mBEEF gives V_Sb^0 (site 1 of 3) in Ga8AsSb7 (#3) (32-atom cell) a calculated gap between filled and empty levels of 0.000 eV.

vdW-DF-cx gives AlHf4C2Se (#187) a density of states within about 0.4 eV of the Fermi level of 0.250 states/eV per atom.

OFR2 gives La5GeSe4 (#87) a density of states within about 0.4 eV of the Fermi level of 0.505 states/eV per atom.

r2SCAN meta-GGA gives La_i^0 in La8SiGe5 (#82) (28-atom cell) a density of states within about 0.4 eV of the Fermi level of 0.567 states/eV per atom.

HSE12 predicts that chalcopyrite SnZnN2 (110) (5.0 Å film) has an electron affinity of 4.28 eV.

DFT (PBEsol) gives Ni_Rh in Rh (1 in 27) a density of states within about 0.4 eV of the Fermi level of 1.416 states/eV per atom.

r2SCAN+D3(BJ)-ATM gives O_N (site 5 of 5) in Al2In4N5P (#156) (1 in 15) (remark: doubtful) a substitution energy of -1.92 eV.

DFT (PBEsol) gives V_As^0 (site 2 of 3) in Al6As5Sb (#21) (24-atom cell) (remark: doubtful) a net spin moment of the cell of 0.339 μB and a largest spin moment on one atom of 0.036 μB.